Simulation summary

At the PBEsol level, Mg2SnGe2O8 (No. 12) shows a formation energy per atom of -2.04 eV per atom.
At the r²SCAN level, NbTiGe (I4/mmm) shows a formation energy per atom of -0.57 eV per atom.
At the mBEEF level, SrCaAl2 (No. 38) (remark: doubtful: it relaxed to a cell whose proportions differ from the given one's by over 8%) shows a formation energy per atom of -0.24 eV per atom.
At the r²SCAN+rVV10 level, PdPt2Al3 (P4/mmm) shows a formation energy per atom of -0.95 eV per atom.
At the HSE06 level, Sr2BiF2 (No. 139) shows a formation energy per atom of -2.81 eV per atom.
At the r²SCAN level, Mg3WAs3 (No. 63) shows a formation energy per atom of -0.11 eV per atom.
According to r²SCAN, chalcopyrite copper gallium diselenide (No. 122) has a formation energy per atom of -0.58 eV per atom. In the lab, CuGaSe2 (I-42d) shows a formation enthalpy of -316.6 kJ/mol.
According to SCAN, ZrAu2Al (Fm-3m) has a formation energy per atom of -0.80 eV per atom.
According to MACE-MPA-0 (machine-learned potential), HfMnFe6Al4 (C2/m) has a formation energy per atom of -0.24 eV per atom.
According to r²SCAN, Pt2PdB (No. 74) has a formation energy per atom of -0.21 eV per atom.
At the r²SCAN+SOC level, Rb2SCl6 (No. 225) shows a formation energy per atom of -1.20 eV per atom.
At the r²SCAN level, MgRuSn2O6 (No. 12) (remark: doubtful: it relaxed to a cell whose proportions differ from the given one's by over 8%) shows a formation energy per atom of -1.59 eV per atom.
According to PBEsol, Sn2TeS3 (No. 166) has a formation energy per atom of -0.33 eV per atom.
According to LDA, MgAgInSn (Cm) has a formation energy per atom of -0.04 eV per atom.
According to PET-OMAD-S (machine-learned potential), Au2Ag2SnSb (No. 160) has a formation energy per atom of 0.00 eV per atom.
At the r²SCAN level, BaSrAuP (No. 216) shows a formation energy per atom of -1.03 eV per atom.
According to rVV10, manganese thiogallate (No. 164) (remark: not the ground state) has a formation energy per atom of -0.74 eV per atom.
According to BEEF-vdW, TaNbNi6 (Cmmm) has a formation energy per atom of -0.32 eV per atom.
At the r²SCAN level, BeAl2SiN4 (No. 121) shows a formation energy per atom of -1.47 eV per atom.
According to r²SCAN+D3(BJ), CaGeIn4Se8 (No. 160) (remark: doubtful: it includes the strain energy of another functional's geometry) has a formation energy per atom of -0.77 eV per atom.
At the PET-OMat-S (machine-learned potential) level, Nb8Ag (No. 139) shows a formation energy per atom of 0.07 eV per atom.
According to r²SCAN+rVV10, Ga5P3As2 (R3m) (remark: doubtful: it includes the strain energy of another functional's geometry) has a formation energy per atom of -0.47 eV per atom.
At the r²SCAN+D3(BJ) level, HgCdSTe (No. 160) (remark: doubtful: it includes the strain energy of another functional's geometry) shows a formation energy per atom of -0.39 eV per atom.
At the PBEsol level, CaSc3N (No. 221) shows a formation energy per atom of -0.51 eV per atom.
At the MACE-MPA-0 (machine-learned potential) level, Au2Al2SeS3 (No. 5) shows a formation energy per atom of -0.58 eV per atom.
According to LAK, Mg4GeS2O3 (No. 8) (remark: doubtful: it includes the strain energy of another functional's geometry) has a formation energy per atom of -1.88 eV per atom.
According to optB88-vdW, V4GaC2P (No. 187) has a formation energy per atom of -0.66 eV per atom.
According to vdW-DF2, In2TeS4 (C2/m) has a formation energy per atom of -0.43 eV per atom.
According to r²SCAN, BiSAt (No. 11) has a formation energy per atom of -0.56 eV per atom.
According to r²SCAN, ZrVWSi6 (No. 42) has a formation energy per atom of -0.28 eV per atom.
According to r²SCAN+SOC, BeZnGe2P2As2 (P1) (remark: doubtful: it includes the strain energy of another functional's geometry) has a formation energy per atom of -0.27 eV per atom.
According to r²SCAN+SOC, Sr2YAgTe4 (P2/m) has a formation energy per atom of -1.49 eV per atom.